DFT results

## ordered Sc3.5Ga1.5N (Cmmm), (010) facet, top layer Sc, then Ga
r2SCAN meta-GGA results
isotropic part of the surface stress tensor (positive for tension): 0.7 N/m

## ordered Mg0.25Zn0.75S (I-42m), (102) facet, top layer MgZn3S4, then MgZn3S4
r2SCAN meta-GGA results
isotropic part of the surface stress tensor (positive for tension): 0.2 N/m

## tetragonal Ruddlesden-Popper Sr3Hf2O7, (110) facet, top layer half a plane of O, then Sr3Hf2O3
r2SCAN meta-GGA results
isotropic part of the surface stress tensor (positive for tension): 1.5 N/m

## Nd3ReO7 (Cmcm), (101) facet, top layer half a plane of O, then O and O
r2SCAN meta-GGA results
remark: 4f levels left out
isotropic part of the surface stress tensor (positive for tension): 0.8 N/m

## rock-salt NdBi, (110) facet, top layer half a plane of NdBi, then NdBi
r²SCAN+rVV10 results
isotropic part of the surface stress tensor (positive for tension): 0.5 N/m

## CuIn3P2Te2 (P-4m2), (001) surface, ending in half a plane of Cu over Te
r²SCAN+rVV10 results
isotropic part of the surface stress tensor (positive for tension): 0.1 N/m

## Mg (I4/mmm), (101) facet, top layer Mg, then Mg
r2SCAN meta-GGA results
isotropic part of the surface stress tensor (positive for tension): 1.2 N/m

## CoNb3S6 (P6_322), (0001) facet, top layer half a plane of Co, then 3 S
r2SCAN meta-GGA results
isotropic part of the surface stress tensor (positive for tension): -0.3 N/m

## Mg3HfRh4 (P4/mmm), (101) facet, top layer half a plane of Mg, then 2 Rh
r2SCAN meta-GGA results
isotropic part of the surface stress tensor (positive for tension): 1.4 N/m

## Cr3Pt (Pm-3n), (100) facet, top layer half a plane of Cr, then Cr2Pt
r2SCAN meta-GGA results
isotropic part of the surface stress tensor (positive for tension): -0.4 N/m

## CoPt7 (Fm-3m), (110) facet, top layer half a plane of Pt, then CoPt3
r2SCAN meta-GGA results
isotropic part of the surface stress tensor (positive for tension): 3.0 N/m

## tetragonal Nb5Ge3, (101) facet, top layer half a plane of Ge, then Nb
r2SCAN meta-GGA results
isotropic part of the surface stress tensor (positive for tension): 2.1 N/m